DFT results

r²SCAN+D3(BJ) gives a (100) slab of gallium(III) arsenide (GaAs) [P42/mnm, #136] (film 13.8 angstroms in thickness) a surface energy σ of 0.59 J m-2. When GaAs (F-43m) is measured, the surface energy is 0.76 J/m² (single crystal, (110) face, double cantilever beam).
DFT (r2SCAN) predicts that a (100) slab of BaGa3Pt [I4mm, #107] (film 11.2 angstroms in thickness) has a surface energy σ of 0.87 J m-2.
DFT (PBEsol) predicts that a (100) thin film of Ca2GeNi2 (thickness: approx. 9 Å, indexing: ordered cell, substitution: Ba for outermost Ca) has a near-Fermi-level density of states (DOS, window half-width ≈ 0.2 eV) of 0.661 states/eV per atom.
HSE12s gives MoTaW2 [P4mm, #99] a calculated VBM–CBM gap of 0.00 eV.
DFT (PBEsol) predicts that the neutral v(N) defect in GaNV3 [Cmcm, #63] (relative to the pure elements, supercell of 30 atoms) has an energy of formation of 3.77 eV.
HISS predicts that the (110) surface of Ti2Ru3Ni2Al3 [P4mm] (8.5 Å film) (remark: doubtful: it includes the strain energy of another functional's geometry) has a surface energy σ of 2.53 J m-2.
SevenNet-0 (machine-learned potential) predicts that the neutral V(Al) defect (site 6 of 7) in Al7As4P3 [P1, #1] (relative to the pure elements, supercell of 28 atoms) has an energy of formation of 2.79 eV.
DFT (r2SCAN) predicts that the (10-10) surface of IrRh2NiAl4 [R-3m] (6.0 Å film) has an electron work function of 4.46 eV.
DFT (r2SCAN) gives the Sc(Y) defect in 2H-CuO2Y (on 1 of 8 sublattice sites) a calculated largest gap near EF of 2.884 eV and a calculated energy separation between the highest filled and lowest empty states of 2.884 eV. Experimentally, undoped CuO2Y (phase not stated) has an optical gap of 3.5 eV.
DFT (PBEsol) gives CaZn [R-3m, #166] a near-Fermi-level density of states (DOS, window half-width ≈ 0.4 eV) of 0.743 states/eV per atom.
DFT (r2SCAN) gives the neutral V(Ge) defect in As3GeHf2 [P-4m2, #115] (24-atom host supercell) an average outward relaxation of the first-neighbor shell around the defect of -0.039 Å and a maximum atomic displacement in the host lattice of 0.110 Å.
hybrid DFT (HSE06) predicts that a (110) slab of AgPd2W [P4/mmm, #123] (film 5.9 angstroms in thickness) (remark: doubtful: it includes the strain energy of another functional's geometry) has a surface energy σ of 1.79 J m-2.